First-principles data

* LiNi3AlO5 [C2/m, monoclinic], (151)-oriented surface: r2SCAN+U surface energy 1.06 J/m²
* fcc Sm: PBEsol with Hubbard-I f levels calculated gap in the Hubbard-I limit, where it is zero or a 4f level sets it 0.00 eV
* Bi2WO6 [Aea2, orthorhombic]: r2SCAN+U density 9.23 g/cm³, energy above competing phases -42 meV/atom [lab value: Bi2WO6 (Pca21): density 9.5 g/cm³]
* Ba2Zn(PO4)2 [C2/m]: r2SCAN bulk modulus 67 GPa
* Cd2Ge2As3P [C2, monoclinic], (210)-oriented surface: r2SCAN surface energy 0.63 J/m²
* CaPt2Si [P6222, hexagonal], (11-22)-oriented surface: r2SCAN surface energy 1.35 J/m²
* TaNiPt2 [I4/mmm, tetragonal]: r2SCAN bulk modulus 276 GPa
* InGaN2 [I-42d], (102) surface: r2SCAN surface energy 1.72 J/m²
* ScHBr2 [Immm, orthorhombic]: r2SCAN shear modulus 11 GPa, Young's modulus 27 GPa
* Mg4VO5 [I4/m, tetragonal]: HSE06 largest atomic moment 2.20 μB, magnetisation 0.00 T, lead of parallel spins over the best other order -41 meV per magnetic atom
* Zn5TeSe4 [I-4m2, tetragonal]: HSE06+D3 calculated band gap 2.17 eV
* RbH3P2O6 [P-1, triclinic], (111)-oriented surface: r2SCAN+rVV10 surface energy 0.34 J/m²
* TaBeGa [P63/mmc, hexagonal]: r2SCAN calculated band gap 0.00 eV
* EuCu2O4 [I41/a, tetragonal]: r2SCAN energy of formation -1.65 eV per atom
* HgP [C2/m]: the RPA on formation and cohesion (on r2SCAN's orbitals) formation energy by the RPA 0.12 eV per atom, cohesive energy by the RPA 1.75 eV per atom
* AlV3O9 [C2/c, monoclinic]: r2SCAN+U energy of formation -2.52 eV per atom